When AuNa2SbCl6 (P1) is calculated with r2SCAN+rVV10, the electrons per atom (filled shells, Au 5d) is 9.6, the band centre from the valence band top (filled shells, Au 5d) is -1.74 eV, the electrons per atom (filled shells, Sb 5s) is 1.9, the band centre from the valence band top (filled shells, Sb 5s) is -7.29 eV, the electrons per atom (filled shells, Sb 5p) is 2.0 and the electrons per atom (filled shells, Cl 3p) is 5.5.
When InAu5Ca4 (P4/mmm) is calculated with r²SCAN, the mean Bader basin volume (Ca) is 13.6 Å³, the mean Bader basin volume (Au) is 31.0 Å³ and the mean Bader basin volume (In) is 19.3 Å³.
When Pm2NdCs3Te6 (C2/m) is calculated with r2SCAN+rVV10, the electron mass (along b) is 0.41 m_e, the electron mass (along a) is 0.41 m_e and the electron mass (normal to the ab plane) is 0.64 m_e.
We ran r2SCAN+U on FeSrF4 (I4/mcm) and found that its bulk modulus is 69 GPa.